DFT results

clean (111) surface of rhodium, surface Rh atom (bonded to H and 9 Rh; level with the adsorbate-free surface's top heavy atom; one of 6 alike) beside reacted SiH3(NEt2) (split into C4H10NSi (on Rh) and 3 × H (on Rh)), surface concentration Γ = 1.01 nm⁻²
functional: RPBE ΔSCF on r2SCAN+rVV10 geometries
remark: its lab check passed, but had no case like this; other products may be lower
Rh 3d5/2 BE (vs. EF, one-point calibration to experiment): 306.83 eV
Rh 3d5/2 relative binding energy (substrate line set to zero): -0.39 eV